DFT results

| formula | space group | case | functional | result |
|---|---|---|---|---|
| Mg2TiRh4In | P4/mmm | Ga substituting for In, 1 in 4 | r2SCAN meta-GGA | N(E) within ~0.4 eV of EF 0.261 states/eV per atom |
| tetragonal Ta2Pd3 | I4/mmm | - | TM | N(E) within ~0.4 eV of EF 0.694 states/eV per atom |
| tetragonal Zr2Sn | I4/mcm | B_i^{×} center, supercell of 24 atoms | BLYP | N(E) within ~0.4 eV of EF 0.658 states/eV per atom |
| rhombohedral RbEuS2 | R-3m | As_S center, site fraction 1/14 | DFT (PBEsol) | N(E) within ~0.4 eV of EF 1.424 states/eV per atom; spin polarisation near the Fermi level 91.76 %; M_tot per cell 41 Bohr magnetons; maximum atom-resolved spin moment 6.370 Bohr magnetons |
| IrRh6Co7 | P3m1 | - | DFT-LDA | N(E) within ~0.4 eV of EF 1.365 states/eV per atom; spin polarisation near the Fermi level 2.24 %; maximum atom-resolved spin moment 1.553 Bohr magnetons |
| tetragonal PtNi2Cu3Al6 | I4mm | In_Al center (next to 6 Al, 2 Cu, 4 Ni and 2 Pt), 4.17% In doping | DFT (PBEsol) | N(E) within ~0.4 eV of EF 0.282 states/eV per atom |
| tetragonal Ru2PtNiAl4 | P4/mmm | - | HSE06 hybrid DFT | N(E) within ~0.4 eV of EF 0.186 states/eV per atom |
| SrRh6Ge3Si | P-6m2 | Sb substituting for Si, 1 in 6 | HSE06 hybrid DFT | N(E) within ~0.4 eV of EF 0.280 states/eV per atom |
| tetragonal BaPt2Ga2 | P4/nmm | - | r2SCAN meta-GGA | N(E) within ~0.4 eV of EF 0.498 states/eV per atom |
| monoclinic CaY3Bi4 | P2/c | - | r2SCAN meta-GGA | N(E) within ~0.4 eV of EF 0.395 states/eV per atom |
| orthorhombic Ca4Pd3Ag | Pmm2 | - | DFT (PBEsol) | N(E) within ~0.4 eV of EF 0.362 states/eV per atom |
| Ca6Mg6Pd11AuGa12 | P31m | - | r²SCAN+SOC | N(E) within ~0.4 eV of EF 0.395 states/eV per atom |
| layered perovskite Sr2RuO4 | I4/mmm | Cl substituting for O (next to 2 Ru), 12.5% Cl | DFT (PBEsol) | N(E) within ~0.4 eV of EF 0.455 states/eV per atom |
| tetragonal Ti2MoAl | P4/mmm | V_Ti^{×} center, supercell of 32 atoms | DFT (PBEsol) | N(E) within ~0.4 eV of EF 0.811 states/eV per atom |
| monoclinic Au3InGaSn | P2_1/m | Sn_Ga^{×} center, supercell of 24 atoms | DFT (PBEsol) | N(E) within ~0.4 eV of EF 0.338 states/eV per atom |
| cubic Cu3In7 | Im-3m | Cu_In^{×} center (4-fold site), supercell of 40 atoms | r²SCAN+D3(BJ)-ATM | N(E) within ~0.4 eV of EF 0.356 states/eV per atom |